Simulation summary

crystal; system; functional; remark; ¹⁷O quadrupole coupling C_Q (eQV_zz/h) [MHz]
amorphous InGaZnO4; O atom (bonded to 2 In, 1 Ga and 1 Zn at 1.87 to 2.24 Å), no defects, quench #2; LAK on r2SCAN geometries; "such values missed their lab check; a learned potential made the glass"; 2.11